Calculated properties

trigonal Cr3 Nb6 O11 in P$\bar{3}$m1, #164 by r²SCAN+U -> worst-axis ρ$_{0λ}$ 121 ×10⁻¹⁶ Ω m², spin polarization of the current -19 %
orthorhombic Pd1 Rh2 Zn3 in Cmmm, #65 by DFT-r2SCAN -> worst-axis ρ$_{0λ}$ 11.9 ×10⁻¹⁶ Ω m²
tetragonal Mo1 Ni12 Sn3 in P4/mmm, #123 by DFT-r2SCAN -> worst-axis ρ$_{0λ}$ 44.9 ×10⁻¹⁶ Ω m², spin polarization of the current 13 %
Y4ScZn5 in P4/mmm by DFT-r2SCAN -> worst-axis ρ$_{0λ}$ 20.5 ×10⁻¹⁶ Ω m²
tetragonal Ca1 Ga1 Ge2 Pd1 in I$\bar{4}$m2, #119 by DFT-r2SCAN -> worst-axis ρ$_{0λ}$ 22.6 ×10⁻¹⁶ Ω m²
orthorhombic La2 Pd2 Si3 in Cmcm, #63 by DFT-r2SCAN -> worst-axis ρ$_{0λ}$ 48.7 ×10⁻¹⁶ Ω m²
tetragonal Os2 P2 Sr1 in I4/mmm, #139 by DFT-r2SCAN -> worst-axis ρ$_{0λ}$ 25.4 ×10⁻¹⁶ Ω m²
tetragonal Ca2 Cu3 Ge4 Ir1 in P$\bar{4}$m2, #115 by DFT-r2SCAN -> worst-axis ρ$_{0λ}$ 35.4 ×10⁻¹⁶ Ω m²
HfTi2Nb3 in P-1 by DFT-r2SCAN -> worst-axis ρ$_{0λ}$ 14.1 ×10⁻¹⁶ Ω m²
tetragonal Ni2 Pt2 Si1 Sn1 in P4mm, #99 by DFT-r2SCAN -> worst-axis ρ$_{0λ}$ 28.5 ×10⁻¹⁶ Ω m²
tetragonal Ag1 Nb1 Pd6 in P4/mmm, #123 by DFT-r2SCAN -> worst-axis ρ$_{0λ}$ 18.6 ×10⁻¹⁶ Ω m²
tetragonal Ru1 Ta3 V2 in P4/mmm, #123 by DFT-r2SCAN -> worst-axis ρ$_{0λ}$ 16.5 ×10⁻¹⁶ Ω m²
monoclinic Al1 Ni2 Y2 in C2/c, #15 by DFT-r2SCAN -> worst-axis ρ$_{0λ}$ 21.0 ×10⁻¹⁶ Ω m²
hexagonal C1 In1 Ti1 V1 in P$\bar{6}$m2, #187 by DFT-r2SCAN -> worst-axis ρ$_{0λ}$ 57.0 ×10⁻¹⁶ Ω m²
YNi2As2 in P4/nmm by DFT-r2SCAN -> worst-axis ρ$_{0λ}$ 31.7 ×10⁻¹⁶ Ω m²
tetragonal Al4 Ga2 Ir1 La1 in P4/mmm, #123 by DFT-r2SCAN -> worst-axis ρ$_{0λ}$ 22.9 ×10⁻¹⁶ Ω m²